When the reaction Ru(dmbd)(CO)3 → Ru(dmbd)(CO)2* + CO (Ru(dmbd)(CO)3 = tricarbonyl(2,3-dimethylbutadiene)ruthenium) at a full inhibitor layer of (dimethylamino)trimethylsilane (bound by SiMe3(NMe2) + H* → SiC3H9* + C2H7N; 0.7 per nm²) on methylated amorphous SiO₂ with 2.8 Si-CH₃/nm² and 1.4 OH/nm² (model of SiOCH) (cell footprint 1.45 nm², gas pressure set to 10 Pa) is calculated with transition-state theory on rev-vdW-DF2//r²SCAN+rVV10 (remark: not checked against measurements; from a constrained structure, not a true saddle; one patch of a glass that a learned potential made; the slab may have a lower form; with estimated vibrations), the Arrhenius activation energy of the reaction from the adsorbed state (250 °C) is 1.87 eV, the log10 of the rate constant of the reaction from the adsorbed state in s⁻¹ (250 °C) is -5.0 and the log10 of the reaction probability per collision (250 °C) is -20.0. We ran PBEsol on randomly distributed Si_Al substitutional defects in aluminium in Fm-3m, no. 225 (defect-to-lattice-site ratio 12.0:100) and found that its shortest distance from Si to the nearest Si is 2.73 Å, its shortest distance from Si to the nearest Al is 2.71 Å and its shortest distance from Al to the nearest Al is 2.74 Å.